Simulation summary

Compound, Symmetry, Theory, Result
monoclinic Ba₃O₆P, "Cm, #8", r2SCAN, electron density-of-states effective mass 12 m_e; 300 K effective density of conduction-band states NC 1.1e+21 cm^-3; energy of the next same-spin conduction band above the lowest conduction band 0.00 eV; hole effective mass 37 m_e; density of states effective mass of holes 15 m_e; valence-band effective DOS at 300 K 1.4e+21 cm^-3
orthorhombic SnIn₂O₅, "Pnma, #62", r2SCAN, electron density-of-states effective mass 0.20 m_e; 300 K effective density of conduction-band states NC 2.2e+18 cm^-3; energy offset of the second conduction band from the first 1.28 eV; hole effective mass 5.2 m_e; density of states effective mass of holes 7.3 m_e; valence-band effective DOS at 300 K 4.9e+20 cm^-3
monoclinic RbAuSe₂O₈, "C2/m, #12", r2SCAN, electron density-of-states effective mass 6.6 m_e; 300 K effective density of conduction-band states NC 4.3e+20 cm^-3; energy offset of the second conduction band from the first 3.07 eV; hole effective mass 5.1 m_e; density of states effective mass of holes 12 m_e; valence-band effective DOS at 300 K 1.1e+21 cm^-3
monoclinic CdTlLiO₃, "P2₁/m, #11", r2SCAN, electron density-of-states effective mass 0.24 m_e; 300 K effective density of conduction-band states NC 2.9e+18 cm^-3; energy offset of the second conduction band from the first 2.13 eV; hole effective mass 1.7 m_e; density of states effective mass of holes 4.3 m_e; valence-band effective DOS at 300 K 2.3e+20 cm^-3
monoclinic ZnH₂Se₂O₈, "P2₁/c, #14", r2SCAN, electron density-of-states effective mass 0.55 m_e; 300 K effective density of conduction-band states NC 1e+19 cm^-3; energy offset of the second conduction band from the first 1.41 eV; hole effective mass 6.2 m_e; density of states effective mass of holes 7.9 m_e; valence-band effective DOS at 300 K 5.5e+20 cm^-3
rhombohedral Bi₂PbTe₂Se₂, "R3̄m, #166", r²SCAN+rVV10, electron density-of-states effective mass 0.15 m_e; 300 K effective density of conduction-band states NC 1.4e+18 cm^-3; energy offset of the second conduction band from the first 0.77 eV; hole effective mass 0.24 m_e; density of states effective mass of holes 0.22 m_e; valence-band effective DOS at 300 K 2.6e+18 cm^-3
monoclinic AmLa₂O₅, "C2/c, #15", r2SCAN, electron density-of-states effective mass 10 m_e; 300 K effective density of conduction-band states NC 8.2e+20 cm^-3; energy of the next same-spin conduction band above the lowest conduction band 0.10 eV; exchange splitting between the conduction band minima of the two spin channels 1.64 eV; hole effective mass 11 m_e; density of states effective mass of holes 10 m_e
monoclinic TcMnO₄F, "C2/m, #12", r²SCAN+U, electron density-of-states effective mass 9.1 m_e; 300 K effective density of conduction-band states NC 6.9e+20 cm^-3; energy of the next same-spin conduction band above the lowest conduction band 0.02 eV; hole effective mass 3.1 m_e; density of states effective mass of holes 6.9 m_e; valence-band effective DOS at 300 K 4.6e+20 cm^-3
tetragonal RbCs₂H₃, "I4/mmm, #139", r²SCAN+rVV10, electron density-of-states effective mass 1.3 m_e; 300 K effective density of conduction-band states NC 3.9e+19 cm^-3; energy offset of the second conduction band from the first 0.29 eV; hole effective mass 0.89 m_e; density of states effective mass of holes 2.1 m_e; valence-band effective DOS at 300 K 7.7e+19 cm^-3
CsYBeSe3, Cmcm, r²SCAN+rVV10, electron density-of-states effective mass 0.77 m_e; 300 K effective density of conduction-band states NC 1.7e+19 cm^-3; energy offset of the second conduction band from the first 0.29 eV; hole effective mass 0.69 m_e; density of states effective mass of holes 1.3 m_e; valence-band effective DOS at 300 K 3.8e+19 cm^-3
tetragonal TiMg₃₀CaO₃₂, "P4/mmm, #123", r²SCAN+U, electron density-of-states effective mass 0.26 m_e; 300 K effective density of conduction-band states NC 3.4e+18 cm^-3; energy of the next same-spin conduction band above the lowest conduction band 0.43 eV; exchange splitting between the conduction band minima of the two spin channels 0.04 eV; density of states effective mass of holes 20 m_e; valence-band effective DOS at 300 K 2.3e+21 cm^-3
triclinic C₁₂H₈F₆O₃, "P1̄, #2", r²SCAN+rVV10, electron density-of-states effective mass 7.5 m_e; 300 K effective density of conduction-band states NC 5.1e+20 cm^-3; energy offset of the second conduction band from the first 0.00 eV; hole effective mass 10 m_e; density of states effective mass of holes 11 m_e; valence-band effective DOS at 300 K 9.4e+20 cm^-3
monoclinic Zn₂CdK₂S₄, "C2/m, #12", r2SCAN, electron density-of-states effective mass 0.28 m_e; 300 K effective density of conduction-band states NC 3.7e+18 cm^-3; energy offset of the second conduction band from the first 0.82 eV; hole effective mass 1.0 m_e; density of states effective mass of holes 3.1 m_e; valence-band effective DOS at 300 K 1.3e+20 cm^-3
rhombohedral Zr₃NpN₆, "R3̄, #148", r2SCAN, electron density-of-states effective mass 0.66 m_e; 300 K effective density of conduction-band states NC 1.4e+19 cm^-3; energy of the next same-spin conduction band above the lowest conduction band 0.38 eV; exchange splitting between the conduction band minima of the two spin channels 0.27 eV; hole effective mass 32 m_e; density of states effective mass of holes 11 m_e
beta-HfNBr, -, r²SCAN+rVV10, electron density-of-states effective mass 3.0 m_e; 300 K effective density of conduction-band states NC 1.3e+20 cm^-3; energy offset of the second conduction band from the first 1.26 eV; hole effective mass 1.0 m_e; density of states effective mass of holes 1.4 m_e; valence-band effective DOS at 300 K 4.1e+19 cm^-3
hexagonal CuSrAs, "P6₃/mmc, #194", r2SCAN, electron density-of-states effective mass 2.2 m_e; 300 K effective density of conduction-band states NC 8e+19 cm^-3; energy offset of the second conduction band from the first 0.26 eV; hole effective mass 0.22 m_e; density of states effective mass of holes 0.43 m_e; valence-band effective DOS at 300 K 7e+18 cm^-3
K2HoYSe4, P2/m, r²SCAN+rVV10, electron density-of-states effective mass 1.2 m_e; 300 K effective density of conduction-band states NC 3.2e+19 cm^-3; energy offset of the second conduction band from the first 0.01 eV; hole effective mass 0.71 m_e; density of states effective mass of holes 1.3 m_e; valence-band effective DOS at 300 K 3.8e+19 cm^-3
orthorhombic Ti₂Zn₂SrO₇, "Imm2, #44", r2SCAN, electron density-of-states effective mass 7.5 m_e; 300 K effective density of conduction-band states NC 5.2e+20 cm^-3; energy offset of the second conduction band from the first 0.52 eV; hole effective mass 4.9 m_e; density of states effective mass of holes 9.8 m_e; valence-band effective DOS at 300 K 7.7e+20 cm^-3
K2TlBiF6, R3, r2SCAN, electron density-of-states effective mass 2.0 m_e; 300 K effective density of conduction-band states NC 6.8e+19 cm^-3; energy offset of the second conduction band from the first 0.47 eV; hole effective mass 1.5 m_e; density of states effective mass of holes 1.5 m_e; valence-band effective DOS at 300 K 4.5e+19 cm^-3
tetragonal Na₂K₂SeS, "P4mm, #99", r²SCAN+rVV10, electron density-of-states effective mass 0.29 m_e; 300 K effective density of conduction-band states NC 4e+18 cm^-3; energy offset of the second conduction band from the first 1.55 eV; hole effective mass 2.0 m_e; density of states effective mass of holes 7.1 m_e; valence-band effective DOS at 300 K 4.8e+20 cm^-3
monoclinic BiRbGeS₄, "P2₁/c, #14", r²SCAN+rVV10, electron density-of-states effective mass 0.83 m_e; 300 K effective density of conduction-band states NC 1.9e+19 cm^-3; energy offset of the second conduction band from the first 0.00 eV; hole effective mass 2.4 m_e; density of states effective mass of holes 5.9 m_e; valence-band effective DOS at 300 K 3.6e+20 cm^-3
triclinic C₇H₄CuN₄O₃, "P1̄, #2", r²SCAN+rVV10, electron density-of-states effective mass 15 m_e; 300 K effective density of conduction-band states NC 1.4e+21 cm^-3; energy of the next same-spin conduction band above the lowest conduction band 0.00 eV; exchange splitting between the conduction band minima of the two spin channels 2.29 eV; hole effective mass 4.8 m_e; density of states effective mass of holes 3.1 m_e
rhombohedral HfNp₃Rb₂O₁₂, "R3̄m, #166", r2SCAN, electron density-of-states effective mass 4.0 m_e; 300 K effective density of conduction-band states NC 2e+20 cm^-3; energy of the next same-spin conduction band above the lowest conduction band 0.03 eV; density of states effective mass of holes 23 m_e; valence-band effective DOS at 300 K 2.7e+21 cm^-3; separation of the two highest valence bands in the VBM spin channel 0.00 eV
monoclinic WMg₃O₆, "P2₁/c, #14", r2SCAN, electron density-of-states effective mass 2.5 m_e; 300 K effective density of conduction-band states NC 9.8e+19 cm^-3; energy offset of the second conduction band from the first 0.20 eV; hole effective mass 3.7 m_e; density of states effective mass of holes 5.6 m_e; valence-band effective DOS at 300 K 3.3e+20 cm^-3
cubic In₂Mn₂O₇, "Fd3̄m, #227", r²SCAN+U, electron density-of-states effective mass 0.25 m_e; 300 K effective density of conduction-band states NC 3.1e+18 cm^-3; energy of the next same-spin conduction band above the lowest conduction band 1.03 eV; exchange splitting between the conduction band minima of the two spin channels 0.37 eV; hole effective mass 4.3 m_e; density of states effective mass of holes 14 m_e
monoclinic CdSbO₂F, "P2₁/m, #11", r²SCAN+rVV10, electron density-of-states effective mass 2.2 m_e; 300 K effective density of conduction-band states NC 8.3e+19 cm^-3; energy offset of the second conduction band from the first 1.11 eV; hole effective mass 0.97 m_e; density of states effective mass of holes 0.96 m_e; valence-band effective DOS at 300 K 2.3e+19 cm^-3
monoclinic CeLiI₃, "P2₁/m, #11", r²SCAN+U, electron density-of-states effective mass 2.8 m_e; 300 K effective density of conduction-band states NC 1.2e+20 cm^-3; energy of the next same-spin conduction band above the lowest conduction band 0.06 eV; exchange splitting between the conduction band minima of the two spin channels 0.09 eV; hole effective mass 3.0 m_e; density of states effective mass of holes 1.7 m_e
monoclinic BeTlCsBr₄, "P2₁/m, #11", r²SCAN+rVV10, electron density-of-states effective mass 1.1 m_e; 300 K effective density of conduction-band states NC 3e+19 cm^-3; energy offset of the second conduction band from the first 0.08 eV; hole effective mass 1.4 m_e; density of states effective mass of holes 2.8 m_e; valence-band effective DOS at 300 K 1.2e+20 cm^-3
tetragonal BiSr₂H, "P4/nmm, #129", r²SCAN+rVV10, electron density-of-states effective mass 0.81 m_e; 300 K effective density of conduction-band states NC 1.8e+19 cm^-3; energy offset of the second conduction band from the first 0.00 eV; hole effective mass 0.65 m_e; density of states effective mass of holes 2.3 m_e; valence-band effective DOS at 300 K 8.8e+19 cm^-3
trigonal PrSrCsBr₆, "P3̄1c, #163", r²SCAN+rVV10, electron density-of-states effective mass 14 m_e; 300 K effective density of conduction-band states NC 1.4e+21 cm^-3; energy offset of the second conduction band from the first 0.00 eV; hole effective mass 4.4 m_e; density of states effective mass of holes 11 m_e; valence-band effective DOS at 300 K 9.2e+20 cm^-3
LaGaOSe2, Pca21, r2SCAN, electron density-of-states effective mass 1.6 m_e; 300 K effective density of conduction-band states NC 5.1e+19 cm^-3; energy offset of the second conduction band from the first 0.37 eV; hole effective mass 1.0 m_e; density of states effective mass of holes 1.2 m_e; valence-band effective DOS at 300 K 3.3e+19 cm^-3
NaPuI4, C2/m, r²SCAN+rVV10, electron density-of-states effective mass 20 m_e; 300 K effective density of conduction-band states NC 2.3e+21 cm^-3; energy of the next same-spin conduction band above the lowest conduction band 0.08 eV; density of states effective mass of holes 26 m_e; valence-band effective DOS at 300 K 3.3e+21 cm^-3; separation of the two highest valence bands in the VBM spin channel 0.11 eV